Calculated properties

- CH₃C(C)CH₃ adsorbed on Al-terminated γ-TiAl(110): r²SCAN+rVV10//rev-vdW-DF2 (remark: the same calculation in rev-vdW-DF2 missed its lab check; the slab's lower magnetic state isn't used) formation energy w.r.t. CH₄(g) + H₂(g) 3.55 eV
- Ir(CH₃NC(CH₃)NCH₂)(CO)₂ adsorbed on the Ir(111) surface: optB88-vdW//rev-vdW-DF2 (remark: the same calculation in rev-vdW-DF2 missed its lab check) formation energy with Ir(s), CH₄(g), NH₃(g), H₂O(g) and H₂(g) as reference species 5.64 eV
- interstitial N₂ in amorphous In-Zn-O (In:Zn = 2:1), site: beside a void, form at q = 0: N₂ molecule, metal bonds: none on either N, E_C − E_F = 0 eV, reference: N₂(g): DD-PBE0 (remark: a learned potential made the glass; not checked against measurements; without dispersion; one site in one model; includes a lasting rearrangement of the glass) energy of formation for charge state 0 1.85 eV
- interstitial O in amorphous InGaZnO₄ (cooling rate of 270 × 10¹² K/s), at a site where it rests at charge 0 as a peroxide ion, with O bonded to Ga at 2.05 Å, and O bonded to Zn at 1.98 Å, In at 2.28 Å, In at 2.29 Å, Fermi level at the conduction band minimum, against ½O2: HSE (remark: a learned potential made the glass; not checked against measurements, and a related check on crystals missed; one site in one model) energy of formation for charge state 0 1.34 eV
- CHOH on the Al/Sc-terminated (111) surface of Al₃Sc: r²SCAN+rVV10//rev-vdW-DF2 (remark: the same calculation in rev-vdW-DF2 missed its lab check) E_f [CH₄(g)/H₂O(g)/H₂(g) reference] 1.23 eV
- one added water molecule (whole or as two hydroxyls) in amorphous In-Zn oxide (In:Zn = 1:2), at a site beside a void where it rests at charge 0 as two hydroxyls, with O bonded to Zn at 1.99 Å, Zn at 2.14 Å, In at 2.27 Å, and O bonded to Zn at 2.09 Å, In at 2.17 Å, Fermi level at the conduction band minimum, against water vapour: r²SCAN (remark: a learned potential made the glass; not checked against measurements, and a related check on crystals missed; without dispersion; one site in one model) energy of formation for charge state 0 -1.70 eV
- additional H2O unit in noncrystalline In₂O₃ (present as the molecule or as two hydroxyl species), at a site beside a void where it rests at charge 0 as two hydroxyls, with O bonded to In at 2.14 Å, In at 2.21 Å, In at 2.64 Å, and O bonded to In at 2.25 Å, In at 2.29 Å, In at 2.30 Å, Fermi level at the conduction band minimum, against water vapour: DD-PBE0 (remark: a learned potential made the glass; not checked against measurements, and a related check on crystals missed; without dispersion; one site in one model; includes a lasting rearrangement of the glass) energy of formation for charge state 0 -1.37 eV
- Ni(EtCp) adsorbed on Al/Ni-terminated NiAl(110): RPBE//rev-vdW-DF2 (remark: the same calculation in rev-vdW-DF2 missed its lab check) E_f [reference phases: Ni(s), CH₄(g), H₂(g)] 7.75 eV
- CH₃CHOH adsorbed on the Mo(110) surface precovered with 10.7 × 10^14 F atoms/cm², surface cell area 1.12 nm²: optB88-vdW//rev-vdW-DF2 (remark: the same calculation in rev-vdW-DF2 missed its lab check on clean surfaces; the layer rearranges into a higher form than its reference, and a lower one may exist; the layer has a lower arrangement that the search missed) E_f [CH₄(g)/H₂O(g)/H₂(g) reference] 1.16 eV, change in adsorption energy relative to the clean surface (positive = weaker binding) 0.19 eV
- interstitial hydrogen close to the interface of a HfO₂/SiO₂ bilayer on (001)-oriented Si₀.₇₅Ge₀.₂₅ biaxially strained to the Si lattice constant, 0.4 Å into the Si0.75Ge0.25 from interface 4, the lower (001) face of Si0.75Ge0.25 against SiO2, bonded to 2 Si at charge +1, bonded to 1 Si at charge -1, Fermi level at the VBM of Si0.75Ge0.25, against H2 molecules: HSE (remark: one site in one model; its depth differs with its charge; not checked against measurements) formation energy for a defect charge of -1 0.53 eV
- Ga replacing Hf near the interface of an amorphous HfO₂ layer on amorphous InGaZn₄O₇, 3.8 Å into the amorphous HfO2 from interface 1, at a site bonded to 7 O, Fermi level at the VBM of amorphous InGaZn4O7, against α-Ga and hcp Hf: HSE (remark: one site in one model; includes a wider rearrangement of the stack; not converged with the cell's size; a hybrid's energy for a metal is a doubtful reference; not checked against measurements) formation energy for a defect charge of 0 7.37 eV
- CHCHCH* on Al-terminated θ-CuAl₂(001): optB88-vdW//rev-vdW-DF2 (remark: the same calculation in rev-vdW-DF2 missed its lab check) formation energy w.r.t. CH₄(g) + H₂(g) 2.74 eV